Simulation summary

## ReVS4, nanosheet, -2% in-plane biaxial strain
HSE results
ionization potential: 6.1 eV

## NaCoNiF6 (P42nm)
PBE+U results
magnetic moment: 0.2 μB/atom

## AlGa2N3 (P3m1, #156), [0001] axis strained by +2.4%, remaining dimensions unchanged
revPBE results
energy relative to the unstrained cell: 7.662 meV/atom
uniaxial stress, positive in tension: 8.609 GPa

## Zn2Cd4S3Se3 (P3m1, #156)
GGA-PBEsol results
remark: doubtful
mean electronic relative permittivity: 7.284
long-wavelength refractive index (mean over directions): 2.699